First-principles data

Q: What does DFT (PBEsol) give for Co3Fe2Ni4Pt3 (space group P-1, #2)?
A: The density of states within about 0.4 eV of the Fermi energy is 1.094 states/eV per atom, the spin polarization ratio near the Fermi energy is -50.51 %, the maximum local spin moment is 2.800 Bohr magnetons and the mixing enthalpy with respect to P-1 FePt3Ni2 and P-1 FeCo3Ni2 is -3.070 meV atom⁻¹.

Q: What does DFT (PBEsol) give for Al3Ca2Rh (space group P63/mmc, #194)?
A: The density of states within about 0.4 eV of the Fermi energy is 0.497 states/eV per atom.

Task: estimate the HSE06 hybrid DFT result for the (110) Sc4SrZn5 surface (space group P4/mmm, #123) (7.2 Å film).
Answer: density of states within about 0.2 eV of the Fermi energy 0.605 states/eV per atom

Task: estimate the HSE06 hybrid DFT result for the (010) InPd2 surface (space group Pnma, #62) (6.3 Å film).
Answer: theoretical electronic band gap 0.0 eV

Q: What does LDA+U give for NiSb15Te12 (space group Cm, #8) (remark: doubtful)?
A: The maximum local spin moment is 0.203 Bohr magnetons.

Task: estimate the DFT (PBEsol) result for the (001) InNY2 surface (space group Cmcm, #63) (7.2 Å film).
Answer: workfunction 3.1 eV

Q: What does PET-OMat-S (machine-learned potential) give for the (11-20) surface of MnNiSn (space group P63/mmc) (6.5 Å film)?
A: The γ_surf is 1.2 J m-2.

Task: estimate the HSE06 hybrid DFT result for the (11-20) CoS6Ti3 surface (space group R-3, #148) (5.7 Å film).
Answer: density of states within about 0.2 eV of the Fermi energy 0.275 states/eV per atom

Task: estimate the r2SCAN meta-GGA result for the (10-10) BaInPt2 surface (space group P63/mmc, #194) (12.0 Å film).
Answer: workfunction 3.5 eV

Q: What does r2SCAN meta-GGA give for Pd3Se4 (space group C2/m, #12)?
A: The E_form is -0.3 eV atom⁻¹.

Q: What does DFT (PBEsol) give for the (11-20) surface of FrZnBi (space group P-6m2) (7.0 Å film)?
A: The EA is 2.9 eV.

Q: What does r2SCAN meta-GGA give for neutral I_{Mg} (site 1 of 2) in AgIMg2O6 (space group R3, #146) (40-atom cell)?
A: The net spin magnetization integrated over the cell is 1 Bohr magnetons and the maximum local spin moment is 0.223 Bohr magnetons.

Task: estimate the HSE06 hybrid DFT result for AlBN2 (space group R3m, #160).
Answer: theoretical largest gap near EF 4.467 eV and theoretical HOMO-LUMO energy gap ΔEHL 4.467 eV

Task: estimate the r2SCAN meta-GGA result for Cu2V (space group Cmcm, #63) (remark: doubtful: it includes the strain energy of another functional's geometry).
Answer: E_form 0.2 eV atom⁻¹

Task: estimate the rMS-RPBEl result for a sheet of CaO4Cl2 (space group Ccce) (1 layer).
Answer: EA 1.1 eV

Q: What does r2SCAN meta-GGA give for Al8Cu4La (space group Immm, #71)?
A: The lattice parameter a is 5.128 angstrom, the unit cell dimension b is 8.860 angstrom and the c is 8.860 angstrom.

Task: estimate the HSE06 hybrid DFT result for Ti substituting for Mn in Sr2Mn2O5 (space group Pbam) (1 in 8) (remark: not the ground state).
Answer: theoretical largest gap near EF 0.761 eV, theoretical HOMO-LUMO energy gap ΔEHL 0.000 eV, net spin magnetization integrated over the cell 29 Bohr magnetons and maximum local spin moment 3.990 Bohr magnetons

Task: estimate the r2SCAN meta-GGA result for neutral Va_{Ag} in AgBa4Zn3 (space group Pmm2, #25) (32-atom cell).
Answer: density of states within about 0.4 eV of the Fermi energy 0.959 states/eV per atom

Q: What does r2SCAN meta-GGA give for In_{Ge} (next to 1 Ge and 3 Si) in ordered Ge1.5Si3.5C (space group P3m1, #156) (1 in 12)?
A: The density of states within about 0.4 eV of the Fermi energy is 0.108 states/eV per atom.

Q: What does BEEF-vdW give for the (101) RhRu4Ti5 surface (space group P4/mmm, #123) (12.0 Å film)?
A: The workfunction is 3.9 eV.

Task: estimate the PET-OMAD-S (machine-learned potential) result for Sb_{Bi} in BiTi6Zn (space group Pm-3, #200) (1 in 4).
Answer: substitution energy E_sub -1.0 eV

Task: estimate the DFT-LDA result for As4CaCu8 (space group I4/m, #87) (remark: doubtful: it includes the strain energy of another functional's geometry).
Answer: E_form -0.1 eV atom⁻¹

Task: estimate the r2SCAN meta-GGA result for neutral Zr_{V} in a sheet of Se6VZr2 (36-atom cell).
Answer: density of states within about 0.4 eV of the Fermi energy 0.259 states/eV per atom, spin polarization ratio near the Fermi energy 73.14 %, net spin magnetization integrated over the cell 3.412 Bohr magnetons and maximum local spin moment 1.362 Bohr magnetons

Task: estimate the WC result for the (001) Au2La2Ni surface (space group C2/m, #12) (10.5 Å film).
Answer: workfunction 2.4 eV